Calculated properties

LaGaO3 in Pm-3m
functional: r²SCAN
C$_{11}$: 343 GPa
C$_{12}$: 129 GPa
C$_{44}$: 122 GPa

Na$_{3}$AuS$_{2}$ in R$\bar{3}$c
functional: r²SCAN
C$_{11}$: 44.3 GPa
C$_{12}$: 19.9 GPa
C$_{13}$: 18.8 GPa
C$_{33}$: 88.1 GPa
C$_{44}$: 14.5 GPa
C$_{14}$: 1.8 GPa

MgCdS$_{2}$ in P1
functional: r²SCAN
C$_{11}$: 86.4 GPa
C$_{12}$: 38.3 GPa
C$_{13}$: 34.4 GPa
C$_{22}$: 94.4 GPa
C$_{23}$: 51.8 GPa
C$_{33}$: 92.8 GPa

C$_{18}$H$_{22}$N$_{4}$O$_{8}$ in P$\bar{1}$
functional: r2SCAN+rVV10
C$_{24}$: -2.8 GPa
C$_{25}$: 0.2 GPa
C$_{26}$: 1.5 GPa
C$_{34}$: -19.1 GPa
C$_{35}$: 3.3 GPa
C$_{36}$: 2.3 GPa

Hf$_{2}$Ga$_{2}$Al in Fdd2
functional: r²SCAN
C$_{44}$: 77.4 GPa
C$_{55}$: 86.2 GPa
C$_{66}$: 69.3 GPa

Cs$_{2}$VF$_{6}$ in Cmcm
functional: r2SCAN+U
C$_{11}$: 54.2 GPa
C$_{12}$: 22.9 GPa
C$_{13}$: 16.6 GPa
C$_{22}$: 37.3 GPa
C$_{23}$: 17.3 GPa
C$_{33}$: 41.8 GPa

YSc3Zr2N6 in C2/m
functional: r²SCAN
C$_{11}$: 433 GPa
C$_{12}$: 108 GPa
C$_{13}$: 108 GPa
C$_{22}$: 437 GPa
C$_{23}$: 114 GPa
C$_{33}$: 434 GPa

HfZrTiNi$_{2}$Pd$_{2}$As$_{4}$ in Pm
functional: r²SCAN
C$_{44}$: 71.2 GPa
C$_{55}$: 62.0 GPa
C$_{66}$: 73.1 GPa
C$_{15}$: -3.8 GPa
C$_{25}$: 3.1 GPa
C$_{35}$: -9.0 GPa

RuAs in Pnma
functional: r²SCAN
C$_{11}$: 344 GPa
C$_{12}$: 130 GPa
C$_{13}$: 138 GPa
C$_{22}$: 250 GPa
C$_{23}$: 142 GPa
C$_{33}$: 294 GPa

PtTe$_{5}$ in C2/m
functional: r2SCAN+rVV10
remark: elastically unstable
C$_{11}$: 124 GPa
C$_{12}$: 23.0 GPa
C$_{13}$: 32.2 GPa
C$_{22}$: 96.3 GPa
C$_{23}$: 37.1 GPa
C$_{33}$: 63.2 GPa

Ta$_{2}$Te$_{3}$ in C2/m
functional: r2SCAN+rVV10
C$_{11}$: 42.9 GPa
C$_{12}$: 15.9 GPa
C$_{13}$: 13.7 GPa
C$_{22}$: 135 GPa
C$_{23}$: 24.6 GPa
C$_{33}$: 173 GPa

erniggliite (Tl$_{2}$SnAs$_{2}$S$_{6}$)
functional: r2SCAN+rVV10
C$_{11}$: 90.0 GPa
C$_{12}$: 41.5 GPa
C$_{13}$: 14.4 GPa
C$_{33}$: 44.0 GPa
C$_{44}$: 12.1 GPa
C$_{14}$: 1.7 GPa

Sc$_{6}$SbSe$_{3}$ in P2$_{1}$/m
functional: r²SCAN
C$_{44}$: 50.1 GPa
C$_{55}$: 19.2 GPa
C$_{66}$: 46.3 GPa
C$_{15}$: -7.3 GPa
C$_{25}$: -1.4 GPa
C$_{35}$: -13.1 GPa

NiCoGeO4 in Imma
functional: r2SCAN+U
C$_{44}$: 92.6 GPa
C$_{55}$: 90.5 GPa
C$_{66}$: 75.5 GPa

BaGa2(P2O7)2 in P-1
functional: r²SCAN
C$_{24}$: 4.8 GPa
C$_{25}$: 1.0 GPa
C$_{26}$: -15.8 GPa
C$_{34}$: 2.3 GPa
C$_{35}$: 0.1 GPa
C$_{36}$: -8.6 GPa

InAl$_{2}$Sb$_{3}$ in Cc
functional: r2SCAN+rVV10
C$_{11}$: 97.0 GPa
C$_{12}$: 34.8 GPa
C$_{13}$: 28.8 GPa
C$_{22}$: 97.4 GPa
C$_{23}$: 28.9 GPa
C$_{33}$: 103 GPa